Calculated properties

Task: estimate the HSE06 on r²SCAN geometries result for In_Cd at the Cd core of the 30° Shockley partial dislocation in cadmium telluride (CdTe) in F-43m (Burgers vector 1/6⟨112⟩, line along ⟨110⟩, glide plane (111), core structure: glide set, unreconstructed, one defect per 18.5 Å of line) (remark: the same calculation in r2SCAN missed its lab check in Si; only the best place tried, as it's hardly bound or is repelled; includes the potential of a charged line, which depends on the cell).
Answer: E_b to the dislocation (q = +1, E_b > 0 attractive) -0.18 eV

Task: estimate the LAK on r²SCAN geometries result for cubic SrTiO3 (Pm-3m) doped with Ce on 6.25% of the Sr sites (1.0×10²¹ cm⁻³) (periodic array of neutral dopants, at the undoped r2SCAN lattice, no spin-orbit coupling) (remark: not checked against measurements; forms that distort the whole host were lower).
Answer: mean energy of the minority-spin Ce f level in the conduction band (above the valence band edge) 4.23 eV, bottom of the minority-spin Ce f level in the conduction band (above the valence band edge) 3.99 eV, top of the minority-spin Ce f level in the conduction band (above the valence band edge) 4.56 eV, filling of the minority-spin Ce f level in the conduction band 0.0 % and share on Ce of the minority-spin Ce f level in the conduction band 60 %

Task: estimate the DFT (r2SCAN) result for an O atom (bonded to 2 In and 2 Zn at 1.90 to 2.32 Å) in amorphous In-Zn oxide (In:Zn = 1:2) (defect-free, quenched sample 7) (remark: such values missed their lab check; a learned potential made the glass).
Answer: ¹⁷O quadrupole coupling constant (C_Q) -3.48 MHz and asymmetry parameter of the nuclear quadrupole interaction 0.52

Task: estimate the RPBE on r²SCAN geometries result for the recoil ejection of TiO2 from the surface of initially bare TiN(100), then modified (N replaced by O: 2.8 per nm²) (kick along the outward normal to the group TiO2 as a whole with ligands that it shared with its neighbours, which has 3 Ti-N and 8 O-Ti bonds to the surface and whose Ti lies 0.22 Å below the highest atom, 0.71 nm² cell at 0 K) (remark: not checked against measurements).
Answer: unrelaxed removal energy of neutral TiO2 (all atoms fixed) 13.99 eV

Task: estimate the HSE06 ΔSCF result for an O atom (bonded to 3 Si at 1.75 to 1.76 Å; 4.2 Å from the defect's centre; 3.1 Å into the amorphous SiO2 from the interface at the Si face (0001) of 4H-SiC) at an O vacancy (charge +1; spin moment 1 μB; 5.4 Å into the amorphous SiO2 from the interface at the C face (000-1) of 4H-SiC) in a stack of nitrided SiO2 on the 4H-SiC{0001} faces (remark: atoms' shifts narrowly missed their lab check; one small model of the interface; the mean of any spin-split line; the carrier is trapped on other atoms nearby; not converged with the cell's size).
Answer: O 1s binding energy shift with respect to the same atom without the defect 2.69 eV

Q: What does rev-vdW-DF2 give for the HCN adsorbate on the CoAl(110) slab with mixed Al–Co termination and a pre-existing Al adlayer of 14.3 atoms/nm² (0.91 nm² cell)?
A: The net charge of the adsorbed species by Bader analysis is -2.79 e, the ΔΦ_ads is 0.09 eV and the top harmonic vibrational frequency of the adsorbed species is 2946 cm^-1.

Task: estimate the HSE06 on r²SCAN geometries result for Zn2SnO4 (P4122) with 12.5% of the Zn sites occupied by Zr (3.1×10²¹ cm⁻³) (periodic array of neutral dopants, site beside 4 O, at the undoped r2SCAN lattice, site symmetry 1, no spin-orbit coupling) (remark: not checked against measurements; the host is distorted throughout the cell; another form is close in energy, and other methods may prefer it).
Answer: computed HOMO–LUMO gap of the doped supercell over the sampled k-points 2.086 eV

Task: estimate the r²SCAN+rVV10 result for an unsupported 6-cation-layer ZrO2 (100) slab cleaved from the cubic Fm-3m phase (with 1 H2O taken up on each face per 26 Å² cell) (remark: not checked against measurements; the film left that phase as it relaxed, and what it became depends on the search; sensitive to the arrangement of H).
Answer: absolute difference in E_vac between the top and bottom surfaces 0.00 eV